Ga vacancy with added 3 H near the interface of amorphous SiO2 on amorphous InGaZnO4 (model 2), 2.4 Å from interface 1 on the amorphous InGaZnO₄ side
functional: TASK
remark: one site in one model; shallow levels aren't counted; includes a wider rearrangement of the stack
energetically favored charge state with the Fermi level at the top of the valence band of amorphous InGaZnO₄: 4 e
stable charge q with the Fermi energy at the amorphous InGaZnO₄ conduction-band edge: 0.00 e